Calculated properties

r2SCAN gives SrFeCuAs2 [I-4m2] an E_f of -0.64 eV/atom.
r2SCAN gives Ta2W4GeB [Pmmm] an E_f of 0.17 eV/atom.